Calculated properties

compound; functional; remark; result
tetragonal TeO₂(110) grown on trigonal Tm₂O₂S(0001); r²SCAN+rVV10; -; "work of separation 0.760 J/m²; minimum distance across the interface d_min 2.23 Å; interfacial dipole -0.319 eV"
hexagonal TaB₂(101̄1) deposited on orthorhombic AlTaO₄(001); r²SCAN+rVV10 with HSE06 band edges; this method failed a lab check: a barrier's change between two metals on one substrate; "electron injection barrier 0.572 eV; hole injection barrier 4.41 eV"
cubic RbAu(100) on a trigonal Te(101̄0) substrate; r²SCAN+rVV10 with HSE06 band edges; -; "VBO (film relative to the substrate) -0.145 eV; CBO (film relative to the substrate) -0.376 eV"
Fm-3m Al(100) on I41/amd WB(112), fit 2; r²SCAN+rVV10; -; "work of separation 2.92 J/m²; minimum distance across the interface d_min 2.18 Å; contact potential -0.531 eV"